Task: estimate the DD-PBE0 on HSE06 geometries result for Al on Ga's site next to Mn on Ga's site in wurtzite GaN (P63mc) (charge -1, spin 5/2, about C1 symmetry, nucleus: Ga with 4 N at 1.91 to 1.96 Å, 3.18 Å from the atom with the most spin).
Answer: quadrupole coupling eQVzz/h of ⁶⁹Ga -10.5 MHz and net spin on the atom (in its Voronoi cell) 0.007 electrons

Task: estimate the r²SCAN on HSE06 geometries result for the Li_{Ga}–Li_{i} complex in monoclinic Ga2O3 (charge 0, spin 1/2, on the Ga site with 4 O at a mean 1.84 Å, about C1 symmetry, nucleus: Ga with 4 O at 1.81 to 1.88 Å, 1.88 Å from the atom with the most spin) (remark: a lower, rearranged state exists).
Answer: quadrupole coupling eQVzz/h of ⁶⁹Ga -22.9 MHz and net spin on the atom (in its Voronoi cell) -0.006 electrons